DFT (LDA) run on HfO2, polar orthorhombic phase (Pca21), (011) film, -1% biaxial strain, homogeneous switching via the tetragonal phase (remark: the same calculation in r2SCAN+rVV10 missed its lab check; real films switch at far lower fields) finished: forward intrinsic coercive field (maximum-slope estimate from the switching path) = 18.9 MV/cm, backward-switching intrinsic Ec, from the steepest gradient of the energy–polarization path = 18.8 MV/cm
LAK on r2SCAN geometries run on amorphous InGaZnO4 of low density (5.53 g/cm³), In atom (bonded to 6 O; 3.49 Å from the defect) at interstitial H (charge -1; as H on metal; nearest metals Zn at 1.6 Å, Ga at 2.0 Å, Zn at 3.0 Å, Zn at 3.1 Å and In at 3.2 Å) (remark: such values missed their lab check, which had only other elements; a learned potential made the glass; usually not the lowest form at this charge) finished: ¹¹⁵In quadrupole coupling C_Q (eQV_zz/h) = 222 MHz
scalar-relativistic ωB97M-V run on gallium–technetium neutral-atom pair in isolation, zero of energy at infinitely separated atoms, lowest electronic state obtained (remark: not checked against measurements) finished: interaction energy at a separation of 0.7 Å = 604.4 eV, interaction energy at a separation of 0.8 Å = 359.4 eV, interaction energy at a separation of 0.9 Å = 223.5 eV, interaction energy at a separation of 1 Å = 141.8 eV, interaction energy at a separation of 1.1 Å = 90.50 eV, interaction energy at a separation of 1.2 Å = 58.11 eV
r2SCAN+rVV10 run on (2×1)-reconstructed Si0.5Ge0.5(100) surface with every dimer atom capped by a single Cl, after adsorbing 0.8 × 10¹⁴ O atoms/cm², removal of one surface atom as SiO(g), 1.23 nm^2 surface supercell (remark: not checked against measurements; a rebuilt layer, which a real surface needn't reach; an upper bound; one random arrangement of the alloy) finished: energy required for removal at the least strongly held site found, any ligands being taken from the surface = 4.91 eV
transition-state theory on ωB97M-V//r2SCAN+rVV10 run on amorphous SiO2 surface with an OH density of 4.1 nm⁻², reaction O-H* + HfCp(NMe2)3 → O-Hf(C5H5)(NMe2)2* + HNMe2 (HfCp(NMe2)3 = (cyclopentadienyl)tris(dimethylamido)hafnium) at a full inhibitor layer of trimethoxy(propyl)silane (bound by Si(nPr)(OMe)3 + H* → SiC5H13O2* + CH4O; 2.8 per nm²), 1.45 nm² periodic slab, gas held at 10 Pa (remark: not checked against measurements; a higher saddle may lie on the way; no saddle was found; one patch of a glass that a learned potential made; the products lie above the transition state; the slab has a lower form; with estimated vibrations) finished: log10 of the reaction probability at 250 °C = -28.5
r2SCAN+rVV10 run on polar o-phase (Pca21) ZrO2 (110) film with 4 layers of metal ions and vacuum on both sides, polar axis ∥ c, adsorbate-free (remark: not checked against measurements) finished: d_1,2 (cation layers numbered from the surface, mean of both surfaces) = 1.236 Å, d_2,3 (cation layers numbered from the surface, mean of both surfaces) = 2.379 Å
PBEsol on r2SCAN geometries run on Rh [Fm-3m, No. 225], Au_Rh at the (111) intrinsic stacking fault (remark: not checked against measurements) finished: segregation energy at the site closest to the fault plane (negative = bound) = -0.023 eV
hybrid DFT (HSE06) run on rhombohedral Bi2Te3 [R-3m], Cl on Te's site, on the 3a site with 6 Bi neighbours at a mean 3.27 Å (remark: this method missed its lab check) finished: highest stable charge state = 1 e, lowest stable charge state q = 0.00 e
B2GP-PLYP-D3(BJ)//ωB97X-D3(BJ) run on the gas-phase dissociative ionization e⁻ + IrCp(CO)(PMe3) → IrCp(CO) + PMe3⁺ + 2 e⁻ (remark: not checked against measurements; a ground state's spin is unsure) finished: thermodynamic threshold (T = 0 K) = 11.21 eV
scalar-relativistic Hartree-Fock run on potassium–niobium neutral-atom pair in isolation, lowest-lying state found, central collision (b = 0), energy in the centre-of-mass frame (remark: not checked against measurements) finished: turning-point distance for a collision energy of 3000 eV = 0.3844 Å
ωB97M-V//r2SCAN+rVV10 run on pyridine adsorbed on fluorinated α-Al2O3(0001), with 15.3 bridging F per nm², molecular adsorption, coverage 0.73 nm⁻² (remark: not checked against measurements) finished: adsorption energy (negative if bound) = -0.42 eV
r2SCAN with semicore states run on amorphous 1:1:4 indium-gallium-zinc oxide, Ga atom (bonded to 4 O at 1.82 to 1.92 Å), defect-free, melt-quenched sample 3 (remark: such values missed their lab check; a learned potential made the glass) finished: ⁷¹Ga QCC (C_Q) = -18.2 MHz
hybrid DFT (HSE06) run on 4H-SiC [P63mc], P on Si's site next to a vacancy of C, 4H polytype, charge 0, spin 1/2, on the quasi-cubic site of C and the quasi-cubic site of Si, about Cs symmetry, nucleus: Si with 4 C at 1.88 to 1.89 Å, 3.06 Å from the atom with the most spin, mean of 2 alike finished: Voronoi atomic spin population ρ = 0.018 electrons, PAW-sphere s spin population of the atom = 0.004 electrons, PAW-sphere p spin population of the atom = 0.005 electrons, integrated d spin density inside the atomic PAW sphere = 0.003 electrons
r2SCAN+rVV10 run on SiMe3(NMe2) adsorbed on TiN(111), with a full layer of O in the places of the next N, and H on one O in three, molecular adsorption, coverage 1.08 nm⁻² (remark: an idealized termination) finished: q_ads (Bader, net) = 0.13 e, adsorption-induced work function change = -0.64 eV
RPA+rSE@PBEsol//r2SCAN+rVV10 run on adsorbed HfCl4 on Si(111):Cl with every surface Si site bearing one Cl, molecular adsorption, coverage 0.87 nm⁻² (remark: not checked against measurements) finished: adsorption energy (negative if bound) = -0.34 eV
RPBE//rev-vdW-DF2 run on the reaction W(N(CH3)2)* + H* → W* + HN(CH3)2* on Si-terminated tetragonal WSi2(112) (remark: this method puts whole depositions too far uphill) finished: ΔE of reaction with adsorbates at infinite separation = 1.30 eV
r2SCAN with spin–orbit coupling run on SrGaSn [P63/mmc, No. 194], DFT-r2SCAN optimised crystal structure finished: average carrier speed at the Fermi level = 5.20 ×10⁵ m/s
r2SCAN+rVV10//rev-vdW-DF2 run on dissociation of adsorbed CH2NH2 into adsorbed CHNH2 and H on the Al/Rh-terminated RhAl(110) surface (remark: not checked against measurements) finished: ΔE of reaction with adsorbates at infinite separation = 0.00 eV
r2SCAN+rVV10 run on Cu(111) (clean surface), tetrakis(dimethylamido)hafnium adsorbed on a full inhibitor layer of 1,2,4-triazole (bound by triazole → C2H2N3* + ½ H2; 5.4 per nm²), less one molecule per cell,, simulation cell cross-section 1.48 nm² (remark: not checked against measurements; a better pose may have been missed; the inhibitors move aside, over an unknown barrier) finished: molecular adsorption energy (negative if bound) = -1.58 eV
HSE06-D3(BJ)//r2SCAN+rVV10 run on amorphous Si3N4 with surface densities of 4.3 NH2 and 4.3 NH per nm², tricarbonyl(trimethylenemethane)ruthenium adsorbed on a full inhibitor layer of butylamine (bound by BuNH2 → C4H11N*; 1.7 per nm²), less one molecule per cell,, simulation cell cross-section 1.16 nm² (remark: not checked against measurements; one patch of a glass that a learned potential made; the slab has a lower form) finished: molecular adsorption energy (negative if bound) = -0.81 eV
LC-ωPBE-D3(BJ)/SMD//B3LYP-D4 run on cleavage of the Si–Ge bond by aqueous OH⁻ in the SiH(GeH3)(OH)-GeH3 cluster model of SiGe, 1 M etchant, 3 more waters treated explicitly, associative channel (remark: this method missed its lab check) finished: G(product complex) − G(separated reactants) at 25 °C = -80.4 kJ mol⁻¹
transition-state theory with Eckart tunneling on ωB97M-V//ωB97X-D3(BJ) run on gas-phase reaction RuOF4 + HCl → RuOClF3 + HF (remark: this method missed its lab check on rates; part of the path wasn't followed, so the barrier may be higher) finished: log10 of the ratio of reaction rate to collision rate at 100 °C in the high-pressure limit = -9.9, log10 of the ratio of reaction rate to collision rate at 200 °C in the high-pressure limit = -8.6, log10 of the ratio of reaction rate to collision rate at 300 °C in the high-pressure limit = -7.7, log10 of the ratio of reaction rate to collision rate at 400 °C in the high-pressure limit = -7.1
TASK on r2SCAN geometries run on heavily arsenic-doped 3C-SiC (F-43m, doping concentration 1.8×10²¹ cm⁻³, 3.7% C-site substitution), neutral dopants on a regular lattice, r2SCAN cell of the dopant-free crystal, SOC off (remark: not checked against measurements) finished: shift of the valence band maximum on doping, referenced to the host atomic cores = 0.128 eV, remaining spectral weight at the top of the valence band = 82 %, arsenic character of the valence band edge = 13 %, ΔE_CBM (doped minus undoped, host cores aligned) = -0.186 eV, spectral weight retained by the conduction band edge = 97 %, As character of the CBM = 3.0 %
DFT (r2SCAN) run on oxygen interstitial near the heterointerface of an amorphous Al2O3 film on amorphous InGaZnO4, 5.3 Å into the amorphous InGaZnO4 from interface 2, bonded to 1 Ga + 1 O + 1 Zn at charge +2, bonded to 1 Ga + 2 In at charge -2 (remark: one site in one model; the same calculation in HSE06 missed its lab check) finished: effective Hubbard correlation energy U of the defect at charge 0 = 0.49 eV
RPBE//r2SCAN+rVV10 run on (11-20)-oriented α-AlF3, reaction Al* + 3 F* + PMe3(g) → Al vacancy + AlF3(PMe3)(g) at a top Al atom (originally bonded to 5 F), 1.39 nm^2 surface supercell (remark: not checked against measurements) finished: ΔE_rxn per atom removed (overall reaction) = 0.92 eV
r2SCAN+rVV10 run on copper cluster (n = 2) on a monolayer MoSe2 support, adsorbed without reacting with the surface (remark: this method missed its lab check) finished: energy of the heaped or upright form less the flat-lying form = 0.01 eV
harmonic transition-state theory on r2SCAN+rVV10//rev-vdW-DF2 run on conversion of adsorbed CH2CC(O)CHCCC and adsorbed oxygen into adsorbed CHCC(O)CHCCC and adsorbed OH on Ir(211) (remark: the same calculation in rev-vdW-DF2 missed its lab check on barriers; a much lower path may exist) finished: log10 of the forward rate coefficient in s⁻¹ per surface site at 200 °C, for unit coverages of the reactants = -9.1, log10 of the forward rate coefficient in s⁻¹ per surface site at 300 °C, for unit coverages of the reactants = -5.4, log10 of the forward rate coefficient in s⁻¹ per surface site at 400 °C, for unit coverages of the reactants = -2.7, 300 °C reverse rate constant per site at unit coverages, log10(k/s⁻¹) = -5.0
r2SCAN+rVV10 run on wurtzite AlN with Sc on 16.7% of the cation sites, (0001) film at -2% biaxial strain, one quasi-random Al40Sc8N48 cell (remark: this method missed its lab check) finished: ε∞ perpendicular to c = 4.57, electronic dielectric constant along [0001] = 4.79
transition-state theory on rev-vdW-DF2//r2SCAN+rVV10 run on W(110) (clean surface), reaction HCOOH → O2CH* + H* (by O-H scission), 1.13 nm² periodic slab, gas held at 10 Pa (remark: this method missed its lab check on sticking probabilities; with estimated vibrations) finished: log10(k/s⁻¹) from the adsorbed state at 250 °C = 8.1
optB88-vdW//rev-vdW-DF2 run on SiF4 on the mixed cobalt/silicon-terminated CoSi (100) surface (remark: the same calculation in rev-vdW-DF2 missed its lab check) finished: adsorption energy E_ads (negative = bound) = -0.31 eV, formation energy referenced to gas-phase HF, SiH4 and H2 = -5.67 eV
TASK run on an N vacancy near the interface of SiO2 on the polar faces of GaN, 5.9 Å into the GaN from interface 2, the N face, (000-1), of GaN against SiO2, at a site bonded to 4 Ga (remark: one site in one model; not converged with the cell's size; an unsure charge correction; the same calculation in HSE06 missed its lab check) finished: +3/+1 trap level above the GaN valence band edge = 0.11 eV
ωB97M-V/C-PCM//B3LYP-D4 run on the aqueous oxidation of the Si-Si bond of SiH3-SiH3 (a cluster model of silicon) by H2SO5, 3 further explicit waters, etchant at 1 mol/L, its parts already together, one-step oxidation (remark: this method missed its lab check) finished: Gibbs free energy of the reactant complex relative to the separated reactants at 25 °C = 30.2 kJ mol⁻¹, Gibbs energy of the transition state relative to the separated reactants (2 Si-O bonds form, Si-Si breaks, O-O breaks and 2 H transfers, 25 °C) = 141.0 kJ/mol, G(product complex) − G(separated reactants) at 25 °C = -481.4 kJ mol⁻¹